Calculated properties

| Crystal | Symmetry | Case | Theory | Remark | Electron band mass [m0] | lab value |
|---|---|---|---|---|---|---|
| Li5 O1 P1 | P4/mmm, no. 123 | - | HSE12 | - | 0.47 | - |
| F2 Mg1 | Cmce, no. 64 | - | DFT-r2SCAN | - | 0.56 | - |
| Mg2 Pb1 Se2 Sn1 Te2 | P3m1, no. 156 | (0001)-plane biaxial strain: -2% | DFT-r2SCAN | - | 0.44 | - |
| cubic CaSiO3 perovskite | Pm-3m, no. 221 | under 3 GPa | DFT-r2SCAN | - | 0.39 | - |
| C6H16O14 | P-1, no. 2 | under 1 GPa | r2SCAN+D3(BJ) | - | 0.67 | - |
| ZnAs2Te | R3m | - | r2SCAN+D4 | doubtful | 0.22 | - |
| wurtzite AlAs | P63mc, no. 186 | +2% [0001] uniaxial strain | rSCAN | - | 0.30 | unstrained AlAs (zincblende, F-43m): electron mass = 0.35 m_e (X minimum) |
| stannite Ag2ZnGeS4 | - | - | DFT-r2SCAN | - | 0.18 | - |
| In3Ga2AlP6 | Pm | - | GLLB-SC | - | 0.14 | - |
| Zr3Pt2NiGe3 | P3m1 | -0.5% biaxial strain in the (11-20) plane | DFT-r2SCAN | doubtful | 1.17 | - |
| Cl5 Sb1 | P21/c, no. 14 | under 4 GPa | HISS | doubtful | 2.03 | - |
| GaSeBr7 | Pc | +1% uniaxial strain along [100] | r2SCAN+D3(BJ) | - | 1.82 | - |
| SnTeS4 | P-1 | -0.5% biaxial strain in the (100) plane | r2SCAN+D3(BJ) | - | 0.64 | - |
| Ag2 Mg1 Se4 Zr1 | I-4, no. 82 | using the MgAg2TiSe4 cell parameters | r2SCAN+D3(BJ) | - | 0.70 | - |
| ordered Mg0.5Cd0.25Zn0.25Te | Cm, no. 8 | - | DFT-HSE06 | - | 0.16 | - |
| Ag2 Li1 Se4 Ta1 | I-4, no. 82 | -3% [100] uniaxial strain | SG4 | doubtful | 0.75 | - |